formula, space group, case, theory, result
CuAl2, "P-3m1, #164", "Ag_Cu center, +2% (0001) biaxial strain ({111} of the parent cubic lattice), 1 out of 9 replaced", PBEsol, density of states within about 0.4 eV of the Fermi level 0.297 states/eV per atom
Zn4RbAs3, "P4/mmm, #123", -, r2SCAN, calculated gap between filled and empty levels 0.186 eV
Ti5Nb, P6/mmm, "neutral Nb-on-Ti antisite (11-fold site), 36-atom cell", r²SCAN+SOC, density of states within about 0.4 eV of the Fermi level 1.145 states/eV per atom
WMoS3Te, P3m1, "neutral S-on-Mo antisite (site 1 of 2), 36-atom cell, from the pure elements", MACE-MPA-0+D3(BJ) (machine-learned potential), formation energy 5.24 eV